First-principles data

1. an O vacancy with added 2 F near the interface of amorphous Al2O3 on amorphous InGaZnO4, 2.0 Å into the amorphous Al2O3 from interface 2: r²SCAN (remark: one site in one model; a lower structure may be missing; not checked against measurements) total detachment energy of 2 F to free atoms, Fermi level at the valence band edge of amorphous InGaZnO<sub>4</sub> 6.06 eV, passivation energy gain relative to 2 free F atoms (positive = bound), for a midgap Fermi level in a-InGaZnO<sub>4</sub> 7.57 eV, passivation energy gain relative to 2 free F atoms (positive = bound), for the Fermi level at E<sub>C</sub> in a-InGaZnO<sub>4</sub> 9.08 eV
2. O vacancy decorated with 2 F atoms near the amorphous SiO<sub>2</sub>/amorphous InGaZnO<sub>4</sub> interface, 5.6 Å into the a-SiO<sub>2</sub> from interface 1: HISS (remark: one site in one model; the defect moves or rebonds away from this site; not checked against measurements) total detachment energy of 2 F to free atoms at unchanged charge state +2 4.54 eV, total detachment energy of 2 F to free atoms, Fermi level at the valence band edge of amorphous InGaZnO<sub>4</sub> 4.54 eV
3. O vacancy decorated with 2 F atoms near the amorphous HfO<sub>2</sub>/amorphous InGa<sub>3</sub>Zn<sub>2</sub>O<sub>8</sub> interface, 6.3 Å into the a-InGa<sub>3</sub>Zn<sub>2</sub>O<sub>8</sub> from interface 1: HISS (remark: one site in one model; a nearby site is lower; a lower state of another sort isn't counted; a lower structure may be missing; not checked against measurements) total detachment energy of 2 F to free atoms, Fermi level at the valence band edge of amorphous InGa<sub>3</sub>Zn<sub>2</sub>O<sub>8</sub> 3.89 eV, passivation energy gain relative to 2 free F atoms (positive = bound), for a midgap Fermi level in a-InGa<sub>3</sub>Zn<sub>2</sub>O<sub>8</sub> 7.71 eV